Simulation summary

* SrCo4RhP2 (space group Immm, No. 71): r2SCAN meta-GGA nearest-neighbor distance averaged over Co atoms 2.197 Å